Compound	Symmetry	System	Functional	Remark	Change in work of separation per He solute atom vs. the undoped crystal, without surface relaxation [eV]	Maximum traction under rigid separation [GPa]	Peak traction change Δσ_max/σ_max,0 relative to the pure crystal [%]
elemental rhodium	Fm-3m	cleavage along a (111) plane decorated with He interstitials, Γ_He = 4.0 nm⁻² (1 per 4 primitive 2D cells), cell charge q = 0, cleaved between atomic planes spaced by 2.19 Å	r²SCAN	not checked against measurements; r2SCAN probably overstates the clean faces' magnetism	-3.37	16.9	-51.1